CaCl2-type germanium dioxide (space group Pnnm), neutral v_Ge defect, biaxially strained by -1% in the (100) plane, cell of 24 atoms; optB86b-vdW (remark: doubtful: the moment doesn't fit the electron count, so bands are partly filled on this k-mesh); net spin moment of the cell: 3.659 μB; largest spin moment on one atom: 0.470 μB
Ge (germanium) (space group P3̄m1), Si_Ge defect, -2% biaxial strain in the (0001) plane, 1/36 doping; PBE; substitution energy: 0.07 eV